compound	space group	case	functional	remark	highest-frequency Γ mode without LO–TO splitting [cm-1]
chalcopyrite CuBTe₂	-	-	DFT (LDA)	without LO-TO splitting	545
trigonal PdAuIn₂	P3̄m1	-	PET-OMat-S (machine-learned potential)	without LO-TO splitting	167
Ru4Cu3NiP4	P-43m	on the lattice of Ru4NiPd3P4	hybrid DFT (HSE06)	without LO-TO splitting	397
monoclinic KAgZn₃O₄	Cm	biaxially strained by +0.8% in the (010) plane	DFT (r2SCAN)	without LO-TO splitting	593